{"formula": "H-Si(100)(2×1) with one Si-H bond on each dimer atom", "case": "one impact of a neutral 15 eV Ar atom, incident along the normal, aimed at a point 0.1 Å from the middle of the widest gap between the top atoms, on a line that passes 1.91 Å from Si 1.2 Å below the top and 0.15 Å from Si 2.5 Å below the top, slab at 0 K, at the moment of the greatest force on the projectile", "xc": "DFT (r2SCAN)", "remark": "not checked against measurements; one trajectory, not a mean", "potential energy (relative to the slab at rest and the projectile far away) [eV]": 9.36}
{"formula": "β-Si3N4(0001) with 6.0 NH2 and 6.0 NH per nm² after 4.0 NH2 per nm² were exchanged for F", "case": "one impact of a neutral 50 eV Ar atom, incident along the normal, aimed at a point 0.1 Å from the highest Si atom, on a line that passes 0.54 Å from H 0.8 Å above the top and 0.95 Å from N at the top, slab at 0 K, at the moment of the greatest force on the projectile", "xc": "RPBE on r2SCAN geometries", "remark": "not checked against measurements; one trajectory, not a mean", "potential energy (relative to the slab at rest and the projectile far away) [eV]": 23.49}
{"formula": "fluorinated monoclinic HfO2(-111) at a coverage of 18.3 F nm⁻²", "case": "one impact of a neutral 50 eV Ar atom, incident at 75° from the normal, on a line that passes 0.66 Å from F 1.8 Å above the top and 1.29 Å from F 1.0 Å above the top, slab at 0 K, at the moment of the greatest force on the projectile", "xc": "PBEsol on r2SCAN geometries", "remark": "not checked against measurements; one trajectory, not a mean", "potential energy (relative to the slab at rest and the projectile far away) [eV]": 10.32}
{"formula": "low-quartz SiO2(0001) with 5.6 HF per nm² in addition to 9.7 geminal silanols per nm²", "case": "one impact of a neutral 50 eV Ar atom, incident along the normal, aimed at a point 0.1 Å from the highest Si atom, on a line that passes 0.63 Å from O 3.1 Å above the top and 0.63 Å from H 2.6 Å above the top, slab at 0 K, at the moment of the greatest force on the projectile", "xc": "HSE06 on r2SCAN geometries", "remark": "not checked against measurements; one trajectory, not a mean", "potential energy (relative to the slab at rest and the projectile far away) [eV]": 13.26}
{"formula": "amorphous Al2O3 with fluorine, reconstructed", "case": "one impact of a neutral 25 eV H atom, incident along the normal, aimed at a point 0.1 Å from the highest Al atom, on a line that passes 0.84 Å from F 1.3 Å above the top and 0.10 Å from Al at the top, slab at 0 K, at the moment of the greatest force on the projectile", "xc": "RPBE on r2SCAN geometries", "remark": "not checked against measurements; one trajectory, not a mean; a learned potential made the glass", "potential energy (relative to the slab at rest and the projectile far away) [eV]": 21.46}
{"formula": "Cl-Ge(100)(2×1) with one Ge-Cl bond on each dimer atom", "case": "one impact of a neutral 50 eV Ar atom, incident along the normal, aimed at a point 0.1 Å from the middle of the widest gap between the top atoms, on a line that passes 0.09 Å from Ge 2.6 Å below the top and 1.91 Å from Ge 4.0 Å below the top, slab at 0 K, at the moment of the greatest force on the projectile", "xc": "RPBE on r2SCAN geometries", "remark": "not checked against measurements; one trajectory, not a mean", "potential energy (relative to the slab at rest and the projectile far away) [eV]": 34.93}
{"formula": "single layer of WSe2", "case": "one impact of a neutral 25 eV Xe atom, incident along the normal, aimed at a point 0.1 Å from the highest W atom, on a line that passes 1.84 Å from Se at the top and 1.87 Å from Se at the top, slab at 0 K, at the moment of the greatest force on the projectile", "xc": "DFT (r2SCAN)", "remark": "not checked against measurements; one trajectory, not a mean", "potential energy (relative to the slab at rest and the projectile far away) [eV]": 14.75}